First-principles data

Crystal & Space group & Theory & Remark & Electron effective mass [m0] \\
\hline
NbRuBi & F-43m & rSCAN & - & 0.32 \\
SrInGaSe4 & I222 & GGA-PBEsol & doubtful & 0.32 \\
Ge9Si5 & R3m & r²SCAN & - & 0.26 \\
Cs2HgGeSe4 & I-4 & LDA & - & 0.28 \\
LaIn2BiTe2S2 & P2/m & r²SCAN & doubtful: the gap is so narrow that the bands may be inverted & 0.14 \\
K2Li2SnTe4 & Fmm2 & r2SCAN+D3(BJ)-ATM & - & 0.48 \\
Ca7MgSeSTe6 & Pm & GGA-PBEsol & - & 0.55 \\
B2CSe & I-42d & GGA-PBEsol & - & 0.32 \\